YScAl4 (F-43m) by AM05+U -> density of states within about 0.2 eV of the Fermi energy 0.640 states/eV per atom
orthorhombic Cu₅Au₃ (Cmmm, #65) by vdW-DF-cx (remark: doubtful: it includes the strain energy of another functional's geometry) -> ΔHf -0.05 eV per atom